First-principles data

- NiSi2 (nickel disilicide) in Fm-3m: r2SCAN meta-GGA bulk modulus B 160 GPa
- zinc-blende SnGe: GFN1-xTB (tight binding) bulk modulus B 65 GPa
- Fe2Co2Ni in Imm2: EAM (force field) bulk modulus B 150 GPa
- Cs2MgTiBr6 in P-3m1: PET-OMat-S (machine-learned potential) bulk modulus B 12 GPa